{"formula": "CsScHgF6", "sg": "P312", "case": "O_F, x_O = 16.7%", "xc": "HSE06", "calculated max. energy gap near EF [eV]": 3.199, "calculated occupied-unoccupied gap [eV]": 3.199, "total spin moment per cell [Bohr magnetons]": 1, "max. atomic spin moment ms [Bohr magnetons]": 0.887}
{"formula": "Ta2NbRu2Cu", "sg": "P4mm", "case": "(110) slab, t_film = 4.3 Å", "xc": "LDA", "work function Φ [eV]": 4.29}
{"formula": "Ba2Au3Zn4Ge", "sg": "P-4m2", "case": "Ag_Au (5-fold site), x_Ag = 16.7%", "xc": "LAK", "density of states N(E) averaged over approximately EF ± 0.4 eV [states/eV per atom]": 0.410}
{"formula": "Ti6V6Cr2Cu", "sg": "Fmmm", "xc": "PBEsol", "total magnetic moment per atom [Bohr magnetons per atom]": 0.08}